First-principles data

## amorphous In-Ga-Zn-O (In:Ga:Zn = 1:4:1), O atom (neighbours Ga at 1.81 Å (which has 4 O), Zn at 1.92 Å (4 O), Zn at 1.97 Å (4 O); 2.63 Å from the defect) at an O vacancy (charge +2; the missing O was bonded to 2 Ga and 2 Zn; nearest metals Ga at 2.0 Å, Zn at 2.4 Å, Ga at 2.8 Å, Zn at 2.9 Å and Zn at 3.3 Å)
HSE06 on r2SCAN geometries results
remark: such values missed their lab check; a learned potential made the glass; the sign means little, as η is near 1
C_Q (e²qQ/h) of ¹⁷O: -3.05 MHz
quadrupolar asymmetry parameter η_Q: 0.90